Simulation summary

At the Boltzmann transport at a constant relaxation time (r2SCAN's bands fitted to HSE06's, without spin-orbit coupling) level, Mg1 S8 Sb1 Sc3 Zn1 [R3m] (temperature: 300, bands: hse06, doping: 20) shows a Seebeck coefficient at 300 K and an electron concentration of 10²⁰ cm⁻³ in the constant relaxation time approximation of -56 uV/K, an electron conductivity effective mass m*$_{c}$ (n = 10²⁰ cm⁻³, T = 300 K) of 0.47 mₑ, a N$_{v}$*K* for electrons (n = 10²⁰ cm⁻³, T = 300 K) of 0.8, a power factor S²σ at optimal electron doping at 300 K for a relaxation time of 10 fs of 2.5 μW/(cm K²), a best-axis power factor S²σ at optimal electron doping at 300 K for a relaxation time of 10 fs of 2.6 μW/(cm K²) and an n-type PF_best/PF_worst at 300 K and the optimal doping for the best axis of 1.1. At the Boltzmann transport at a constant relaxation time (r2SCAN's bands fitted to HSE06's, with spin-orbit coupling) level, Bi2 La1 Ni2 Sc1 [P-4m2] (temperature: 300, bands: hse06, doping: 20) shows a Seebeck coefficient at 300 K and an electron concentration of 10²⁰ cm⁻³ in the constant relaxation time approximation of -199 uV/K, an electron conductivity effective mass m*$_{c}$ (n = 10²⁰ cm⁻³, T = 300 K) of 0.57 mₑ, a N$_{v}$*K* for electrons (n = 10²⁰ cm⁻³, T = 300 K) of 6.8, a power factor S²σ at optimal electron doping at 300 K for a relaxation time of 10 fs of 20.9 μW/(cm K²), a best-axis power factor S²σ at optimal electron doping at 300 K for a relaxation time of 10 fs of 21.7 μW/(cm K²) and an n-type PF_best/PF_worst at 300 K and the optimal doping for the best axis of 1.1. At the Boltzmann transport at a constant relaxation time (r2SCAN's bands fitted to HSE06's, with spin-orbit coupling) level, Bi1 La2 O2 [Cmce] (temperature: 300, bands: hse06, doping: 20) shows a Seebeck coefficient at 300 K and an electron concentration of 10²⁰ cm⁻³ in the constant relaxation time approximation of -202 uV/K, an electron conductivity effective mass m*$_{c}$ (n = 10²⁰ cm⁻³, T = 300 K) of 0.50 mₑ, a N$_{v}$*K* for electrons (n = 10²⁰ cm⁻³, T = 300 K) of 8.6, a power factor S²σ at optimal electron doping at 300 K for a relaxation time of 10 fs of 23.8 μW/(cm K²), a best-axis power factor S²σ at optimal electron doping at 300 K for a relaxation time of 10 fs of 38.1 μW/(cm K²) and an n-type PF_best/PF_worst at 300 K and the optimal doping for the best axis of 22.5. According to Boltzmann transport at a constant relaxation time (r2SCAN's bands fitted to HSE06's, with spin-orbit coupling), Ag1 Cu1 Hg1 Sn1 Te4 [I-4] has a Seebeck coefficient at 300 K and an electron concentration of 10²⁰ cm⁻³ in the constant relaxation time approximation of -44 uV/K, a hole conductivity effective mass m*$_{c}$ (p = 10²⁰ cm⁻³, T = 300 K) of 0.46 mₑ, a p-type Seebeck coefficient S (CRTA, p = 10²⁰ cm⁻³, T = 300 K) of 83 uV/K, an n-type PF_best/PF_worst at 300 K and the optimal doping for the best axis of 1.2, a p-type PF_best/PF_worst at 300 K and the optimal doping for the best axis of 1.1 and a N$_{v}$*K* for electrons (n = 10²⁰ cm⁻³, T = 300 K) of 2.1.